Crystal; Space group; Functional; Mass density [g/cm^3]; Decomposition energy (negative if stable) [meV atom⁻¹]; Cohesion energy [eV/atom]; DOS(E_F) [per eV per atom]
HfBeSi; P63/mmc; DFT (r2SCAN); 8.52; -89; 5.63; 0.12